r2SCAN+rVV10 run on a-TiO₂, one N2 molecule, at rest in the deepest energy well of a single cell, centered 1.77 Å from the closest atom of the undisturbed matrix, with a closest contact of 2.40 Å between N and O (remark: a learned potential made the glass; bonds of the glass change) finished: net Bader charge on the molecule = -0.04 e, separation of the bonded atoms in the molecule = 1.110 Å, Δr_max of the host atoms = 1.02 Å, energy cost of deforming the glass = 0.52 eV
r2SCAN+rVV10 run on amorphous Nb2O5, one N2 molecule, at one cell's lowest site, centred 1.13 Å from the nearest atom of the undisturbed glass, closest contact N to O 2.66 Å, at rest (remark: a learned potential made the glass; bonds of the glass change; the energy may include a settling of the glass) finished: net Bader charge on the molecule = -0.05 e, separation of the bonded atoms in the molecule = 1.113 Å, Δr_max of the host atoms = 2.61 Å, energy cost of deforming the glass = -0.55 eV
r2SCAN+rVV10 run on a-GeSe₂, one triplet O2 molecule, at rest in the deepest energy well of a single cell, centered 3.32 Å from the closest atom of the undisturbed matrix, with a closest contact of 3.33 Å between O and Ge (remark: a learned potential made the glass; the search can miss sites where the gas takes an electron or reacts) finished: net Bader charge on the molecule = -0.09 e, fraction of the free-molecule spin retained on the molecule = 0.98, separation of the bonded atoms in the molecule = 1.229 Å, Δr_max of the host atoms = 0.10 Å, energy cost of deforming the glass = 0.02 eV
r2SCAN+rVV10 run on a-Y₂Si₂O₇, one H2O molecule, at the top of the barrier in one periodic cell's bottleneck, closest contact 1.35 Å between H of the gas and O of the glass, opening centred 1.81 Å from the nearest atom of the undisturbed structure (remark: a learned potential made the glass; bonds of the glass change; for the intact gas, which may also react with the glass; the gas reacts beyond the saddle; a lower path may be missing) finished: net Bader charge on the molecule = -0.15 e, longest intramolecular bond length = 1.069 Å, Δr_max of the host atoms = 0.51 Å, energy cost of deforming the glass = 2.61 eV
r2SCAN+rVV10 run on a-Hf₂Si₂O₅N₂, one triplet O2 molecule, at the top of the barrier in one periodic cell's bottleneck, closest contact 2.16 Å between O of the gas and Hf of the glass, opening centred 1.23 Å from the nearest atom of the undisturbed structure (remark: a learned potential made the glass; bonds of the glass change; the search can miss sites where the gas takes an electron or reacts; for the intact gas, which may also react with the glass; what the saddle joins is unconfirmed; the gas is partly an ion, which semilocal DFT favours; some of the gas's spin passes to the glass; the top is approximate, as no saddle converged) finished: net Bader charge on the molecule = -0.76 e, fraction of the free-molecule spin retained on the molecule = 0.46, separation of the bonded atoms in the molecule = 1.351 Å, Δr_max of the host atoms = 1.53 Å, energy cost of deforming the glass = 4.40 eV
r2SCAN+rVV10 run on borosilicate glass with four B to 15 Si (modelled as Si30B8O72), one triplet O2 molecule, at one cell's bottleneck, in a ring of 6 Si, 2 B and 8 O atoms, centred 2.21 Å from the nearest atom of the undisturbed glass, closest contact O to O 2.47 Å, at the transition state (remark: the glass is a bond-switching model; the search can miss sites where the gas takes an electron or reacts) finished: net Bader charge on the molecule = -0.05 e, fraction of the free-molecule spin retained on the molecule = 0.98, separation of the bonded atoms in the molecule = 1.224 Å, Δr_max of the host atoms = 0.54 Å, energy cost of deforming the glass = 0.31 eV
r2SCAN+rVV10 run on a-GeS₂, one HF molecule, at rest in the deepest energy well of a single cell, centered 2.52 Å from the closest atom of the undisturbed matrix, with a closest contact of 1.92 Å between H and S (remark: a learned potential made the glass) finished: net Bader charge on the molecule = -0.11 e, separation of the bonded atoms in the molecule = 0.993 Å, Δr_max of the host atoms = 0.36 Å, energy cost of deforming the glass = 0.08 eV